First-principles data

- orthorhombic ZrPSe in Immm: DFT (r2SCAN) solar absorptance at zero transmittance 59 %, daylight transmittance of a 10 nm film 35 %, hyperbolic spectral bandwidth Δ(ħω) 0.00 eV, mean imaginary dielectric constant ε₂ due to interband transitions at wavelengths of 800 to 2500 nm 11
- monoclinic FrPu2Cl6 in C2/m: r2SCAN+rVV10 volume 37.6 Å^3/atom